DFT results

Formula, Space group, Method, Remark, Result, experimental value
tetragonal CrMnPd₄Ga₂, P4/mmm, DFT-r2SCAN, -, mean Bader charge (Cr) 0.88 e; mean Bader charge (Mn) 0.89 e; mean Bader charge (Pd) -0.63 e; mean Bader charge (Ga) 0.38 e, -
GdAl22O34, P-1, DFT-r2SCAN, -, "electrons per atom (filled shells, Gd 5d) 1.4; band centre from the valence band top (filled shells, Gd 5d) -3.15 eV; electrons per atom (filled shells, Gd 4f) 7.0; band centre from the valence band top (filled shells, Gd 4f) -6.86 eV; electrons per atom (filled shells, Al 3p) 0.7; band centre from the valence band top (filled shells, Al 3p) -8.45 eV", -
tetragonal Sr₂Pd₄Sn₃Si, P4̄m2, DFT-r2SCAN, -, states at Fermi level with spin-orbit coupling 0.45 per eV per atom, -
MgFeF4, C2/c, r²SCAN+U shifted to the HSE06 gap, -, refractive index at long wavelengths 1.48; electronic permittivity 2.18; refractive index at 589 nm 1.49; birefringence at long wavelengths 0.007; birefringence at 589 nm 0.008; Abbe number 81, -
tetragonal MgHgTe₂, P4̄m2, r²SCAN+rVV10, -, shear modulus 13.0 GPa; Young's modulus 35.2 GPa; Poisson ratio 0.36; density 5.86 g/cm³; hydrostatic bulk modulus 40.5 GPa; universal anisotropy index 1.1, -
orthorhombic BaSm₂S₄, Pnma, r²SCAN+rVV10, 4f levels left out, energy above hull 0.0 meV/atom; density 5.07 g/cm³, "density = 4.92 g/cm³ (CaFe2O4 type, pycnometry)"
orthorhombic Mg₂ZrPt, Cmcm, DFT-r2SCAN, -, nearest neighbours (Mg–Pt) 2.68 Å; nearest neighbours (Zr–Pt) 2.75 Å, -
tetragonal Cs₃Mg₂Br₇, I4/mmm, r²SCAN+rVV10, -, electron mass (in the ab plane) 0.34 m_e; electron mass (along c) 0.93 m_e, -
tetragonal Ti₂AgAu, P4mm, DFT-r2SCAN, -, field gradient Vzz (Ag) -6.10 ×10²¹ V/m²; field gradient's asymmetry (Ag) 0.00, -
tetragonal RbNa₃SnO₄, I4₁/a, DFT-r2SCAN, -, mean Bader charge (Rb) 0.83 e; mean Bader charge (Na) 0.86 e; mean Bader charge (Sn) 2.25 e; mean Bader charge (O) -1.42 e, -
tetragonal MnRh₆Cu, P4/mmm, DFT-r2SCAN, -, plasma frequency 4.78 eV; rms Fermi velocity 2.96 ×10⁵ m/s; resistivity times mean free path 7.44 ×10⁻¹⁶ Ω m²; lowest plasma frequency 4.62 eV; highest plasma frequency 4.86 eV; resistivity times mean free path along best axis 7.19 ×10⁻¹⁶ Ω m², -
monoclinic MgFeBr₄, C2/m, r²SCAN+U+rVV10, -, electron mass within layers 1.4 m_e; electron density of states mass 2.3 m_e; effective density of conduction states at 300 K 8.8e+19 per cm³; distance to the next conduction band of its spin 0.83 eV; distance to the conduction bottom of the other spin 1.77 eV; hole mass 4.2 m_e, -